Computed values

Q: What does DFT (PBE) give for a sheet of NbWZrS6?
A: The nearest-neighbor distance averaged over all atoms is 2.468 angstrom, the thickness t measured between outermost atomic centres is 3.164 angstrom, the lattice constant a is 3.349 angstrom, the unit cell dimension b is 17.63 angstrom and the mean distance d_avg of the 6 nearest atoms from the Zr site is 2.570 angstrom.